Q: What does PBE0-D3(BJ) give for the gas-phase reaction GeMe4 + NH3 → GeMe3(NH2) + CH4?
A: The magnitude of the transition state's imaginary frequency is 570 cm-1, the N-H distance in the transition state (breaking bond) is 1.098 Å, the Ge-C distance in the transition state (breaking bond) is 2.586 Å, the C-H distance in the transition state (forming bond) is 1.696 Å and the Ge-N distance in the transition state (forming bond) is 2.038 Å.

Task: estimate the rev-vdW-DF2//r2SCAN+rVV10 result for the reaction O-H* + Mo(cht)(CO)3 → O-Mo(CO)3(cht·H)* (Mo(cht)(CO)3 = tricarbonyl(cycloheptatriene)molybdenum) on amorphous MoO3, OH coverage 4.1 nm⁻² (native MoOx model) (supercell area of 1.46 nm²) (remark: r2SCAN+rVV10 missed its lab check on barriers; an electron probably moves on adsorption; its electronic state is in doubt; one patch of a glass that a learned potential made).
Answer: activation barrier (from the adsorbed state) 2.06 eV

Q: What does HSE06 on r2SCAN geometries give for an O atom (bonded to 1 In and 3 Zn; to 1 In and 2 Zn without the defect; 3.33 Å from the defect) at interstitial H (charge -1; as a hydroxyl; nearest metals Zn at 2.3 Å, Zn at 2.3 Å, Zn at 2.4 Å, Zn at 2.5 Å and Zn at 2.7 Å) in In-Zn-O in the amorphous phase (In:Zn at. ratio 1:3) (remark: such values missed their lab check; a learned potential made the glass; it may ionize in a larger cell; metals trap two of the electrons, and in HSE06 such forms are almost never as stable as charge +1; includes a lasting rearrangement of the glass)?
A: The quadrupole coupling C_Q of ¹⁷O is -3.29 MHz.

Task: estimate the PBEsol on HSE06 geometries result for a Va_{In} center in bixbyite In2O3 (charge -2, spin 1/2, on the In site with 6 O at a mean 2.19 Å, about C1 symmetry, nucleus: In with 6 O at 2.13 to 2.23 Å, 4.71 Å from the atom with the most spin) (remark: this charge is never the stable one).
Answer: quadrupole coupling eQVzz/h of ¹¹⁵In -97.1 MHz and net spin on the atom (in its Voronoi cell) 0.000 electrons

Q: What does optB88-vdW//rev-vdW-DF2 give for N2H4 adsorbed on Mo(321) (remark: the same calculation in rev-vdW-DF2 missed its lab check on binding energies)?
A: The harmonic free energy of adsorption at 10 Pa (200 °C) is -0.59 eV, the harmonic free energy of adsorption at 10 Pa (300 °C) is -0.34 eV and the harmonic free energy of adsorption at 10 Pa (400 °C) is -0.09 eV.

Task: estimate the r2SCAN result for Mg_{Hf}-N_{O} in polar orthorhombic HfO2 (No. 29) (lowest formation energy configuration for each q) (remark: not checked against measurements).
Answer: transition level above valence band (+3/+2) 0.48 eV, pressure coefficient of the transition level's height above the valence band (+3/+2) -22 meV/GPa and pressure coefficient of the transition level's depth below the conduction band (+3/+2) 33 meV/GPa

Q: What does HSE06 give for oxygen vacancy with incorporated sulfur near the interface between amorphous Al2O3 and the amorphous In3GaZn2O8 beneath it (within non-crystalline Al2O3, 0.4 Å from interface no. 1) (remark: one site in one model)?
A: The net spin moment (charge state +2) is 0.00 μB, the length of the S atom's shortest bond, to O (charge state +2) is 1.732 Å and the intrinsic atomic orbital (IAO) charge of the S atom (charge state +2) is 0.15 e.

Task: estimate the RPBE on rescaled rev-vdW-DF2 geometries result for Ta(110) with one top-layer Ta atom replaced by Zn (remark: the same calculation in rev-vdW-DF2 missed its lab check on pure metals).
Answer: substitution energy (Zn taken from solid Zn, Ta returned to solid Ta) -0.31 eV and segregation energy (from the like site 4.6 Å deep, negative if this site is favored) -0.71 eV